With r²SCAN+rVV10, we obtain for RbLiThTe3 (Cmcm) a mean electron mass of 0.75 m_e. Calculations on Ti6CO2 (Pnnm) with r²SCAN yield a resistivity times mean free path along worst axis of 34.4 ×10⁻¹⁶ Ω m². Calculations on ZrCrSi (I4/mmm) with r²SCAN yield a field gradient Vzz (Zr) of -1.43 ×10²¹ V/m², a field gradient's asymmetry (Zr) of 0.00, a quadrupole coupling size (Zr) of 6.07 MHz, a highest NQR line (Zr) of 1.82 MHz, a field gradient Vzz (Cr) of -0.14 ×10²¹ V/m² and a field gradient's asymmetry (Cr) of 0.64. Calculations on Mg2CuGa8 (P4/mmm) with r²SCAN yield a states at the Fermi level per eV per atom of its element (Cu 3d) of 0.11, a states at the Fermi level per eV per atom of its element (Ga 4s) of 0.12 and a states at the Fermi level per eV per atom of its element (Ga 4p) of 0.29.